Computed values

When Dy6BiO12 (R-3) is calculated with Meep, on r²SCAN with the gap of HSE06, the wire-grid extinction ratio at 193 nm is 1.9 dB and the wire-grid transmittance at 193 nm is 86 %.
When cubic MgPt$_{6}$Al (Fm-3m, cubic) is calculated with Meep, on r²SCAN, the wire-grid extinction ratio at 193 nm is 19.9 dB and the wire-grid transmittance at 193 nm is 27 %.
When hexagonal Li$_{3}$Se$_{4}$ (P-6m2, hexagonal) (gap: HSE06, wavelength: 193, period: 100, width: 30, height: 150) is calculated with Meep, on r²SCAN+D4, the wire-grid extinction ratio at 193 nm is 33.7 dB and the wire-grid transmittance at 193 nm is 25 %.
We ran Meep, on r²SCAN on hexagonal Mo$_{3}$O$_{3}$N (P6$_{3}$/m, hexagonal) and found that its wire-grid extinction ratio at 193 nm is 38.8 dB and its wire-grid transmittance at 193 nm is 26 %.
We ran Meep, on r²SCAN with the gap of HSE06 on rhombohedral Pb$_{2}$ScSbO$_{6}$ (lead scandium antimonate) (R3, rhombohedral) and found that its wire-grid extinction ratio at 193 nm is 36.2 dB and its wire-grid transmittance at 193 nm is 20 %.
We ran Meep, on r²SCAN+U with the gap of HSE06 on blossite (copper pyrovanadate) and found that its wire-grid extinction ratio at 193 nm is 36.4 dB and its wire-grid transmittance at 193 nm is 29 %.
When CaMgZn4N4 (P-3m1) is calculated with Meep, on r²SCAN with the gap of HSE06, the wire-grid extinction ratio at 193 nm is 38.0 dB and the wire-grid transmittance at 193 nm is 26 %.
When α-silicon nitride is calculated with Meep, on r²SCAN with the gap of HSE06, the wire-grid extinction ratio at 193 nm is 0.7 dB and the wire-grid transmittance at 193 nm is 94 %.
When AuI (P42/ncm) is calculated with Meep, on r²SCAN with the gap of HSE06, the wire-grid extinction ratio at 193 nm is 20.0 dB and the wire-grid transmittance at 193 nm is 27 %.
We ran Meep, on r²SCAN+U with the gap of HSE06 on triclinic CuTiO$_{3}$ (copper titanate) (P-1, triclinic) and found that its wire-grid extinction ratio at 193 nm is 42.4 dB and its wire-grid transmittance at 193 nm is 27 %.
We ran Meep, on r²SCAN on Mg5ZrTa2N8 (P-1) (gap: own, wavelength: 193, period: 100, width: 30, height: 150) and found that its wire-grid extinction ratio at 193 nm is 35.3 dB and its wire-grid transmittance at 193 nm is 29 %.
We ran an index that was given by hand on gamma-copper(I) iodide (F-43m, cubic) (gap: HSE06, wavelength: 193, period: 100, width: 30, height: 150) (remark: with an index that was given by hand) and found that its wire-grid extinction ratio at 193 nm is 37.2 dB, its wire-grid transmittance at 193 nm is 23 %, its film's refractive index n at 193 nm is 2.58 and its film's extinction coefficient k at 193 nm is 1.17.
When trigonal CaAl$_{2}$C$_{2}$ (P-3m1, trigonal) (gap: G0W0, wavelength: 193, period: 100, width: 30, height: 150) is calculated with Meep, on r²SCAN with the gap of G0W0 from r²SCAN, the wire-grid extinction ratio at 193 nm is 36.0 dB and the wire-grid transmittance at 193 nm is 22 %.
When rhombohedral boron nitride is calculated with Meep, on r²SCAN with the gap of HSE06, the wire-grid extinction ratio at 193 nm is 33.0 dB and the wire-grid transmittance at 193 nm is 14 %.
When orthorhombic Ba$_{2}$PtO$_{3}$ (Immm, orthorhombic) (gap: HSE06, wavelength: 193, period: 100, width: 30, height: 150) is calculated with Meep, on r²SCAN with the gap of HSE06, the wire-grid extinction ratio at 193 nm is 37.8 dB and the wire-grid transmittance at 193 nm is 27 %.
When orthorhombic Ba$_{3}$Ga$_{2}$N$_{4}$ (Pnna, orthorhombic) is calculated with Meep, on r²SCAN with the gap of HSE06, the wire-grid extinction ratio at 193 nm is 27.9 dB and the wire-grid transmittance at 193 nm is 27 %.
When orthorhombic Tl$_{2}$AgBrCl$_{2}$ (Cmmm, orthorhombic) (gap: G0W0, wavelength: 193, period: 100, width: 30, height: 150) is calculated with Meep, on r²SCAN with the gap of G0W0 from r²SCAN, the wire-grid extinction ratio at 193 nm is 36.4 dB and the wire-grid transmittance at 193 nm is 24 %.
We ran Meep, on r²SCAN with the gap of HSE06 on monoclinic GaNbO$_{4}$ (gallium niobate) (C2/m, monoclinic) and found that its wire-grid extinction ratio at 193 nm is 41.6 dB and its wire-grid transmittance at 193 nm is 18 %.
When tetragonal Mg$_{2}$Zn$_{2}$Te$_{3}$I$_{2}$ (I-4m2, tetragonal) is calculated with Meep, on r²SCAN+rVV10 with the gap of HSE06, the wire-grid extinction ratio at 193 nm is 27.0 dB and the wire-grid transmittance at 193 nm is 28 %.
We ran Meep, on r²SCAN+rVV10 with the gap of HSE06 on Sb4O4BrF3 (Pm) and found that its wire-grid extinction ratio at 193 nm is 53.4 dB and its wire-grid transmittance at 193 nm is 27 %.
We ran Meep, on r²SCAN+rVV10 with the gap of HSE06 on triclinic As$_{2}$O$_{2}$S (P1, triclinic) and found that its wire-grid extinction ratio at 193 nm is 53.4 dB and its wire-grid transmittance at 193 nm is 28 %.
We ran Meep, on r²SCAN+U with the gap of HSE06 on orthorhombic Ni$_{4}$Nb$_{2}$O$_{9}$ (Pnna, orthorhombic) and found that its wire-grid extinction ratio at 193 nm is 37.9 dB and its wire-grid transmittance at 193 nm is 26 %.
We ran Meep, on r²SCAN with the gap of HSE06 on hexagonal Tl$_{3}$PO$_{4}$ (thallium(I) phosphate) (P6$_{3}$, hexagonal) (gap: HSE06, wavelength: 193, period: 100, width: 30, height: 150) and found that its wire-grid extinction ratio at 193 nm is 25.7 dB and its wire-grid transmittance at 193 nm is 28 %.
When hexagonal ReB$_{3}$ (rhenium triboride) (P-6m2, hexagonal) is calculated with Meep, on r²SCAN, the wire-grid extinction ratio at 193 nm is 30.6 dB and the wire-grid transmittance at 193 nm is 27 %.